First-principles data

Task: estimate the RPA result for hcp technetium [P63/mmc] (r2SCAN-optimized structure).
Answer: bulk elastic modulus 310 GPa
In the lab, Tc (P63/mmc) shows a bulk modulus of 278 GPa (hcp, polycrystal, 298 K).